First-principles data

Crystal; Symmetry; Case; Method; Result; lab value
zinc-blende ZrC; F-43m; -; HSE06; computed minimum direct band gap 0.895 eV; -
Sc2AgCuCl8; P-4; +4.5% biaxial strain in the (110) plane; PBEsol; "E(ε) − E(0) 3.553 meV atom⁻¹; ⟨σ_∥⟩ (tension positive) 0.523 GPa"; -
InGa3As4; P-43m; on the lattice of Al3InAs4; HSE06; computed minimum direct band gap 0.761 eV; In0.25Ga0.75As (alloy, F-43m): band gap = 1.18 eV (film, strained on GaAs, optical measurement)
Bi2Te3; R-3m; (0001) biaxial strain, ε = -0.75%; LDA; computed minimum direct band gap 0.198 eV; unstrained Bi2Te3 (R-3m): smallest direct gap = 0.18 eV